DFT results

Crystal, Case, Theory, Remark, ¹¹⁵In Fermi contact hyperfine coupling [MHz], Smallest-magnitude principal value of the ¹¹⁵In hyperfine tensor [MHz], Middle eigenvalue of the In-115 hyperfine matrix (ordered by magnitude) [MHz], Principal value of A(¹¹⁵In) with the largest magnitude [MHz]
a-In–Ga–Zn–O with cation ratio In:Ga:Zn = 2:1:1, "In atom (neighbours O at 2.12, 2.15, 2.19, 2.21 and 2.38 Å; nearest metal In at 3.13 Å; 2.16 Å from the defect) at an O vacancy holding one H (charge 0; as H on metal; the missing O was bonded to 2 In and 1 Ga; nearest metals In at 1.7 Å, Ga at 2.0 Å, In at 2.2 Å, Zn at 3.8 Å and In at 3.9 Å)", HSE06 on r²SCAN geometries, not checked against measurements; a learned potential made the glass; it may ionize in a larger cell; this method's Ga and In couplings were 30 to 70% too small in two measured radicals; the isotropic part lacks core polarization; this form is never the stable one in HSE06, 1958, 1903, 1904, 2067